1. PtZn8 (I4/mmm), -1% biaxial strain parallel to (001): DFT (r2SCAN) V/N 13.9 Å³ per atom
2. SrPt2P2 (I4/mmm): hybrid DFT (HSE06) V/N 17.6 Å³ per atom